| crystal | case | method | remark | result |
|---|---|---|---|---|
| 3C-SiC (space group F-43m) with 0.926% of the C atoms replaced by P (4.5×10²⁰ cm⁻³) | periodic dopants in charge state q = 0, undoped lattice parameters from r2SCAN, w/o SOC | r2SCAN | not checked against measurements | computed undoped host band gap 1.720 eV |
| bulk Ge (Fd-3m) containing C_Ge defects at a site fraction of 0.463% (2.0×10²⁰ cm⁻³) | periodic dopants in the neutral charge state, undoped r2SCAN lattice vectors, spin-orbit effects omitted, bottom of the conduction band taken at L | r2SCAN | not checked against measurements; the band edge that is followed isn't the host's outermost in this method | computed undoped host band gap 0.448 eV |
| thallium-doped InAs (F-43m) with a dopant concentration of 5.6×10²⁰ atoms/cm³ (3.12% of the indium replaced) | non-SOC calculation, ordered array of charge-neutral dopants, undoped r2SCAN+rVV10 cell parameters | LAK on r2SCAN geometries | not checked against measurements | computed undoped host band gap 0.588 eV; computed occupied–unoccupied gap of the doped cell on the sampled k-grid 0.520 eV |
| thallium-doped SiGe (F-43m) with a dopant concentration of 7.3×10²⁰ atoms/cm³ (3.12% of the silicon replaced) | ordered alloy, periodic dopants in charge state q = 0, undoped lattice parameters from r2SCAN, w/o SOC | LAK on r2SCAN geometries | not checked against measurements | computed undoped host band gap 1.112 eV |
| InGaZnO4 (R3m) with Tl on 25% of the In sites (3.1×10²¹ cm⁻³) | crystal with Ga and Zn in separate layers, periodic array of neutral dopants, at the undoped r2SCAN lattice, no spin-orbit coupling | r2SCAN | not checked against measurements | computed undoped host band gap 1.748 eV; computed occupied–unoccupied gap of the doped cell on the sampled k-grid 1.491 eV |
| In2O3 (Ia-3) with Y on 3.12% of the In sites (9.5×10²⁰ cm⁻³) | periodic array of neutral dopants, site beside 6 O, at the undoped r2SCAN lattice, site symmetry 2, no spin-orbit coupling | HSE06 on r2SCAN geometries | not checked against measurements | computed undoped host band gap 2.587 eV |
| thallium-doped SiGe (F-43m) with a dopant concentration of 3.7×10²⁰ atoms/cm³ (1.56% of the germanium replaced) | ordered alloy, periodic dopants in charge state q = 0, undoped lattice parameters from r2SCAN, w/o SOC | r2SCAN | not checked against measurements | computed undoped host band gap 0.774 eV |
| InGaZnO4 (R3m) with H on 2.78% of the O sites (1.4×10²¹ cm⁻³) | crystal with Ga and Zn in separate layers, periodic array of neutral dopants, site beside 1 Ga and 3 Zn, at the undoped r2SCAN lattice, site symmetry m, no spin-orbit coupling | TASK on r2SCAN geometries | not checked against measurements | computed undoped host band gap 2.672 eV |
| crystalline InGaZnO4 (R3m) at a substitutional Sb doping level of 1.4×10²¹/cm³ (Ga-site fraction 11.1%) | Ga and Zn ordered into separate layers, periodic impurities in the neutral charge state, lattice vectors from r2SCAN before doping, SOC off | LAK on r2SCAN geometries | not checked against measurements | computed undoped host band gap 1.981 eV; computed occupied–unoccupied gap of the doped cell on the sampled k-grid 1.032 eV |
| tellurium-doped InP (F-43m) with a dopant concentration of 6.1×10²⁰ atoms/cm³ (3.12% of the phosphorus replaced) | non-SOC calculation, ordered array of charge-neutral dopants, undoped r2SCAN+rVV10 cell parameters | r2SCAN | not checked against measurements | computed undoped host band gap 1.076 eV |
| H-substituted ZnO (P63mc, O-site dopant fraction 6.25%, dopant concentration 2.6×10²¹ cm⁻³) | periodically repeated neutral impurity with 3m point symmetry, at the pure host's r2SCAN lattice constants, SOC not included | HSE06 on r2SCAN geometries | not checked against measurements | computed undoped host band gap 2.514 eV |
| GaAs (F-43m) with S on 3.7% of the As sites (8.1×10²⁰ cm⁻³) | periodic array of neutral dopants, at the undoped r2SCAN lattice, no spin-orbit coupling | TASK on r2SCAN geometries | not checked against measurements | computed undoped host band gap 1.543 eV |
| InAs (F-43m) with Ge on 3.7% of the As sites (6.6×10²⁰ cm⁻³) | periodic array of neutral dopants, at the undoped r2SCAN+rVV10 lattice, no spin-orbit coupling | TASK on r2SCAN geometries | not checked against measurements | computed undoped host band gap 0.674 eV |